| compound | system | theory | remark | result |
|---|---|---|---|---|
| α-cristobalite SiO2(101) with 4.9 single silanols per nm² | reaction O-AlCl2* + H → O-AlCl* + HCl (ligand's removal by a hydrogen atom; following O-H* + AlCl3 → O-AlCl2* + HCl; the grafted Al is bonded to one O and one OH of the surface), 1.63 nm² cell | transition-state theory on HSE06-D3(BJ)//r²SCAN+rVV10 | not checked against measurements | lg(r/s⁻¹) per free surface site, gas → TS, 1 Torr, 100 °C -8.8; lg(r/s⁻¹) per free surface site, gas → TS, 1 Torr, 200 °C -5.8; lg(r/s⁻¹) per free surface site, gas → TS, 1 Torr, 300 °C -3.9; lg(r/s⁻¹) per free surface site, gas → TS, 1 Torr, 400 °C -2.5 |
| Si(111), with one F on each top Si atom | etch step (*Si)3SiF + H2O(g) → (*Si)3Si(OH) + HF(g) (H2O replacing F), 1.15 nm² cell | transition-state theory on rev-vdW-DF2//r²SCAN+rVV10 | r2SCAN+rVV10 missed its lab check on barriers | common logarithm of the rate in s⁻¹ per empty site for crossing the barrier from the gas at 1 Torr and 25 °C -7.6; common logarithm of the rate in s⁻¹ per empty site for crossing the barrier from the gas at 1 Torr and 250 °C -3.5; common logarithm of the rate in s⁻¹ per empty site for crossing the barrier from the gas at 1 Torr and 600 °C -1.2; log10 of the rate constant in s⁻¹ for reaction from the adsorbed state at 25 °C -0.7; log10 of the rate constant in s⁻¹ for reaction from the adsorbed state at 250 °C 4.4 |